When SiClF3 adsorbed on Si-terminated PtSi(011) (axes b < a < c) is calculated with detailed balance with unit sticking on optB88-vdW//rev-vdW-DF2 (remark: the same calculation in rev-vdW-DF2 missed its lab check on binding energies), the log10(k_d/s⁻¹) for desorption at 200 °C is 12.3, the log10(k_d/s⁻¹) for desorption at 300 °C is 12.8 and the log10(k_d/s⁻¹) for desorption at 400 °C is 13.1.